Calculated properties

* conversion of adsorbed CH2CHC and adsorbed oxygen into adsorbed CHCHC and adsorbed OH on Ir(211): rev-vdW-DF2 (remark: this method missed its lab check) Ea relative to separately adsorbed reactants 1.60 eV
* conversion of adsorbed CH3CH and adsorbed oxygen into adsorbed CH3C and adsorbed OH on Ru(0001): r²SCAN+rVV10//rev-vdW-DF2 (remark: the same calculation in rev-vdW-DF2 missed its lab check) Ea relative to separately adsorbed reactants 1.78 eV
* the reaction MoO(OH)Cl2* + H* → MoOCl2* + H2O* on Mo(321): RPBE//rev-vdW-DF2 (remark: only an estimate, as no saddle converged; further bonds break past the saddle) Ea relative to separately adsorbed reactants 1.98 eV
* reaction Cu(P(CH3)3)(Cp)* + O* → Cu(cyclo[CCHCHCHCH])(P(CH3)3)* + OH* on Cu(111): rev-vdW-DF2 (remark: this method missed its lab check; a lower minimum lies just before the saddle) Ea relative to separately adsorbed reactants 0.26 eV
* surface reaction AlH3Br* + TaBr4* ⟶ TaHBr4* + AlH2Br* on the Al-terminated Al3Ta(110) slab: r²SCAN+rVV10//rev-vdW-DF2 (remark: the same calculation in rev-vdW-DF2 missed its lab check) Ea relative to separately adsorbed reactants 1.06 eV
* formation of Al(N(CH3)2)2F* and TiF3* from Al(N(CH3)2)2* and TiF4* on the Al termination of γ-TiAl(110): RPBE//rev-vdW-DF2 Ea relative to separately adsorbed reactants 0.59 eV
* the reaction Ta(N(CH3)2)2(NH)* + H* → Ta(N(CH3)2)(NH)* + HN(CH3)2* on N-terminated ε-TaN(10-11): optB88-vdW//rev-vdW-DF2 (remark: the same calculation in rev-vdW-DF2 missed its lab check; the saddle is only one stage's, and another may be higher; DFT didn't follow the whole path) Ea relative to separately adsorbed reactants 2.47 eV
* reaction Al(CH3CH(CH2)CH3)3Cl* + Cu* → Al(CH3CH(CH2)CH3)2Cl* + Cu(CH3CH(CH2)CH3)* on Al-terminated θ-CuAl2(001): optB88-vdW//rev-vdW-DF2 (remark: the same calculation in rev-vdW-DF2 missed its lab check; the surface itself rearranges; the saddle is only one stage's, and another may be higher; DFT didn't follow the whole path; the saddle is mainly another motion than the bond's breaking) Ea relative to separately adsorbed reactants 0.49 eV
* bimolecular surface reaction of WBr5 and BH2 adsorbates to WBr4 and BH2Br adsorbates on the (110) face of tungsten: optB88-vdW//rev-vdW-DF2 (remark: the same calculation in rev-vdW-DF2 missed its lab check; only an estimate, as no saddle converged) Ea relative to separately adsorbed reactants 0.19 eV
* conversion of adsorbed CH2CHC(O)CHCHCHC and adsorbed oxygen into adsorbed CH2CHC(O)CHCCHC and adsorbed OH on Rh(111): rev-vdW-DF2 (remark: this method missed its lab check) Ea relative to separately adsorbed reactants 1.58 eV
* surface reaction MoO(OH)* + H* → MoO* + H2O* on the Si-terminated Mo5Si3(110) surface: RPBE//rev-vdW-DF2 (remark: the saddle is only one stage's, and another may be higher; a lower path, on which other bonds change too, may exist; DFT didn't follow the whole path) Ea relative to separately adsorbed reactants 1.98 eV
* surface reaction AlH(CH3)2Cl* + RuCl3* ⟶ Al(CH3)2Cl* + RuHCl3* on the Al-terminated RuAl(100) slab: rev-vdW-DF2 (remark: this method missed its lab check; a bond is so stretched that an adsorbate may be little more than its pieces; the barrier may be far too high, as the path may not begin at the reactant's lowest pose) Ea relative to separately adsorbed reactants 0.81 eV
* elementary step NH2(ads) + O(ads) → NH(ads) + OH(ads) on C54-TiSi2(111) with Si termination: optB88-vdW//rev-vdW-DF2 (remark: the same calculation in rev-vdW-DF2 missed its lab check; the surface itself rearranges) Ea relative to separately adsorbed reactants 0.89 eV